Calculated properties

According to ωB97M-V//ωB97X-D3(BJ), the gas-phase dissociation TaCl4I → TaCl3I + Cl (remark: not checked against measurements) has a dissociation energy at 0 K of 3.46 eV.